Calculated properties

An O atom (bonded to 1 In, 1 Ga and 2 Zn; 3.27 Å from the defect) at interstitial H (charge -1; as a hydroxyl; nearest metals Ga at 2.5 Å, In at 2.6 Å, In at 2.8 Å, In at 2.8 Å and In at 3.1 Å) in amorphous InGaZnO4 of low density (5.24 g/cm³) was studied in HSE06 on r²SCAN geometries (remark: such values missed their lab check; a learned potential made the glass; metals trap two of the electrons, and in HSE06 such forms are almost never as stable as charge +1), where its C_Q (e²qQ/h) of ¹⁷O equals -2.33 MHz.